Computed values

AuCNS (R3m)
functional: r²SCAN
calculated smallest direct gap: 2.002 eV